Calculated properties

20 nm of Si with 1×10²¹ cm⁻³ P on 1×10¹⁷ cm⁻³ B, after 0.001 s at 1250 °C with 2.1 times the interstitials / VASP (r²SCAN) with the Fermi model / junction movement during drive-in: 13.3 nm / sheet rho: 191 Ω/sq / slope of the dopant profile at the junction: 0.892 nm/decade / active surface doping concentration: 33.8 10¹⁹ cm⁻³
Y8Sb7 in Fm-3m / r2SCAN / formation energy: -1.25 eV per atom
orthorhombic ClO₃PbV in Pca2₁ / r²SCAN+rVV10 / atomic volume: 15.1 Å³/atom
YAg2 in I4/mmm / r2SCAN / atomic volume: 21.2 Å³/atom
ThOs in Cmcm / r²SCAN+rVV10 / atomic volume: 22.7 Å³/atom
B2 RuTa in Pm-3m / PBE / magnetic moment: 0.00 Bohr magnetons per atom
Sn in Si(001) at −3% strain under Sb at Δμ = −0.29 eV / r2SCAN / surface energy (E_surf): 0.663 J m-2 / clearing threshold in Δμ: -0.983 eV / distance in chemical potential to a phase boundary: 0.69 eV
hexagonal CuInLa in P-62m / r2SCAN / crystallographic density Dx: 7.46 g/cc / E_compound − E_competing phases: -7 meV atom⁻¹ / crystal binding energy relative to isolated atoms: 3.87 eV per atom / DOS(EF): 0.56 per eV per atom